{"formula": "Sr2ZnPdO5", "sg": "No. 36", "case": "H_i defect", "xc": "r2SCAN with HSE06 band edges", "unpaired electrons (charge +1)": 0.00, "unpaired electrons (charge 0)": 1, "unpaired electrons (charge -1)": 0.00}
{"formula": "berlinite (AlPO4)", "sg": "P3121", "case": "interstitial O", "xc": "r2SCAN with HSE06 band edges", "unpaired electrons (charge +1)": 1, "unpaired electrons (charge 0)": 0.00, "unpaired electrons (charge -1)": 1, "unpaired electrons (charge -2)": 0.00}
{"formula": "MgCdTe2", "sg": "No. 122", "case": "Cd_i defect", "xc": "r2SCAN+rVV10 with HSE06 band edges", "remark": "further charges may be stable", "unpaired electrons (charge +2)": 0.00, "unpaired electrons (charge +1)": 1, "unpaired electrons (charge 0)": 0.00}
{"formula": "orthorhombic Zr2WO4(PO4)2", "case": "C_O defect, Wyckoff position 8d at (0.07, 0.35, 0.87)", "xc": "r2SCAN with HSE06 band edges", "unpaired electrons (charge +4)": 0.00, "unpaired electrons (charge +3)": 1, "unpaired electrons (charge +2)": 0.00, "unpaired electrons (charge +1)": 1, "unpaired electrons (charge 0)": 2, "unpaired electrons (charge -1)": 1}
{"formula": "Cu2ZnSiTeS3", "sg": "No. 8", "case": "P_Si defect", "xc": "r2SCAN with HSE06 band edges", "unpaired electrons (charge +1)": 0.00, "unpaired electrons (charge 0)": 1, "unpaired electrons (charge -1)": 0.00}
{"formula": "Ba2CaF6", "sg": "No. 71", "case": "Y_Ba defect", "xc": "r2SCAN with HSE06 band edges", "unpaired electrons (charge +1)": 0.00, "unpaired electrons (charge 0)": 1, "unpaired electrons (charge -1)": 0.00, "unpaired electrons (charge -2)": 1}
{"formula": "monoclinic GeP", "case": "C_P defect, 4i Wyckoff site with reduced coordinates (0.34, 0, 0.32)", "xc": "r2SCAN+rVV10 with HSE06 band edges", "unpaired electrons (charge 0)": 1, "unpaired electrons (charge -1)": 0.00}
{"formula": "As2Se3", "sg": "No. 2", "case": "P_Se defect, 2i Wyckoff site with reduced coordinates (0.23, 0.38, 0.24)", "xc": "r2SCAN+rVV10 with HSE06 band edges", "unpaired electrons (charge +1)": 0.00, "unpaired electrons (charge 0)": 1, "unpaired electrons (charge -1)": 0.00}
{"formula": "TbSF", "sg": "No. 129", "case": "N_S defect", "xc": "r2SCAN with HSE06 band edges", "unpaired electrons (charge +2)": 1, "unpaired electrons (charge +1)": 0.00, "unpaired electrons (charge -1)": 0.00}
{"formula": "sulvanite Cu3VS4", "sg": "P-43m", "case": "S vacancy", "xc": "r2SCAN with HSE06 band edges", "remark": "further charges may be stable", "unpaired electrons (charge +1)": 1, "unpaired electrons (charge 0)": 0.00}
{"formula": "Sr2Zn2O2SeS", "sg": "No. 156", "case": "N_O defect, on the 1c lattice site with fractional coordinates 2/3, 1/3, 0.43", "xc": "r2SCAN with HSE06 band edges", "unpaired electrons (charge +1)": 2, "unpaired electrons (charge 0)": 1, "unpaired electrons (charge -1)": 0.00}
{"formula": "B2CS", "sg": "No. 122", "case": "S_B defect", "xc": "r2SCAN with HSE06 band edges", "unpaired electrons (charge +2)": 1, "unpaired electrons (charge +1)": 0.00, "unpaired electrons (charge 0)": 1, "unpaired electrons (charge -1)": 0.00}